Computed values

Within DFT-PBEsol, substitutional molybdenum on the tungsten site (site 1 of 2) in monoclinic WO3 (P2_1/c, No. 14) (1 out of 8) (remark: doubtful: the cells may differ in a second way, such as a distortion that only some of them made, so their differences needn't come from the stated change) is found to have a unit-cell parameter a of 7.641 Å, a b-axis lattice constant of 7.462 Å, a cell length c of 7.640 Å, an average distance from the impurity site to the 6 nearest atoms of 1.922 Å and a per-atom volume change ΔV/V0 of -0.714 %.